Simulation summary

* splitting of AlH(CH3)2Br* into AlH(CH3)Br* and CH3* on the Al3Ti(110) surface with aluminum as the outermost layer: r2SCAN+rVV10//rev-vdW-DF2 (remark: the same calculation in rev-vdW-DF2 missed its lab check; the saddle is mainly another motion than the bond's breaking) forward barrier Ea,fwd, referenced to the adsorbed reactant 0.29 eV
* the reaction NH2* → NH* + H* on Si-terminated tetragonal MoSi2(112) precovered with 9.7 N per nm², 1.24 nm² cell: rev-vdW-DF2 (remark: this method missed its lab check on clean surfaces' barriers; the surface itself rearranges; the layer has a lower arrangement that the search missed; the barrier may be too high, as the path starts above the reactants' lowest state; may include a further rebuilding of the surface; the barrier may be too low, as DFT didn't follow the whole path) forward barrier Ea,fwd, referenced to the adsorbed reactant 1.97 eV
* the reaction CH3C(CH3)CH3* → CH3C(CH2)CH3* + H* on N/Ti-terminated TiN(100): RPBE//rev-vdW-DF2 (remark: a much lower path may exist) forward barrier Ea,fwd, referenced to the adsorbed reactant 1.15 eV
* the reaction C2H4* → CH2CH* + H* on Al/Co-terminated CoAl(110): r2SCAN+rVV10//rev-vdW-DF2 (remark: the same calculation in rev-vdW-DF2 missed its lab check; the slab's lower magnetic state isn't used) forward barrier Ea,fwd, referenced to the adsorbed reactant 0.30 eV, Ea,app (from the gas-phase reactant) -1.39 eV